First-principles data

r²SCAN gives Na4Br3Cl [Pm-3m] (fixed Ag4Br3Cl cell) a m_e* of 0.34 m0.